Calculated properties

[PBEsol on r2SCAN+rVV10 geometries] slab model of the tetragonal HfO2 (110) surface (P42/nmc, free-standing, 4 cation layers), Miller indices referred to a 3.6 × 3.6 × 5.2 Å cell, 2 H2O adsorbed per 26 Å² surface cell on each side (remark: the same calculation in r2SCAN+rVV10 missed its lab check; the bare film was held to its symmetry): ΔE_ads per H2O vs. the bare slab (exothermic if negative) = -2.009 eV
[r2SCAN+rVV10] freestanding (001)-oriented Hf0.5Zr0.5O2 thin film 2 cation layers thick, cut from the ferroelectric orthorhombic Pca2_1 phase, 2 O removed per 26 Å² on each side and 2 F added for each one removed, polar axis along [001], Hf and Zr on alternating planes, faces identified by the as-cut polarization (remark: not checked against measurements; the film left that phase as it relaxed, and what it became depends on the search; rough, as the bare film leaves this phase): total-energy change per oxygen atom of the bare film replaced by 2 F, with uptake of HF and release of H2O (exothermic if negative) = -2.544 eV
[r2SCAN+rVV10] freestanding (011)-oriented ZrO2 thin film 8 cation layers thick, cut from the ferroelectric orthorhombic Pca2_1 phase, 1 N on O sites at the positive face and as many added H⁺ at the negative face per 38 Å² cell, polar c axis (remark: not checked against measurements; rough, as the bare film leaves this phase): ΔE_rxn per surface charge pair for bare slab + NH3 → modified slab + H2O = 2.186 eV